DFT results

We ran r²SCAN on a (010)-oriented surface of Cu₂GeSe₂Te (Imm2) (11.9 Å thick layer) and found that its EA is 4.45 eV.

When a (001)-oriented surface of MnCo₅Ga₆ (Immm) (6.0 Å thick layer) is calculated with PBEsol, the calculated E_gap is 0.00 eV.

We ran PBEsol on a (010)-oriented surface of In₃Se₂S₂ (C2/m) (9.6 Å thick layer) and found that its surface energy per unit area is 0.45 J/m2.

We ran r²SCAN on Al₃Ga₅P₂Sb₆ (Pm) and found that its formation energy from the elements is -0.26 eV per atom.

When a (100)-oriented surface of AgSbS (Pnma) (6.2 Å thick layer) is calculated with LDA, the EA is 4.53 eV.

When the (010) surface of VMo3 (Immm) (6.5 Å film) is calculated with r²SCAN, the calculated E_gap is 0.00 eV.

When Zr₅TiGa₂C₂ (Amm2) is calculated with HSE06, the mean density of states in a window of roughly ±0.4 eV centred on E_F is 0.502 states/eV per atom and the ΔE_mix vs. Cmcm Ti₃GaC and Cmcm Zr₃GaC is 26.79 meV per atom.

We ran HSE06 on a neutral N-on-Si antisite in Ti4AlSiN2 (P-6m2) (32-atom cell, from the pure elements) (remark: doubtful: it includes the strain energy of another functional's geometry) and found that its defect formation enthalpy ΔH_f is 1.24 eV.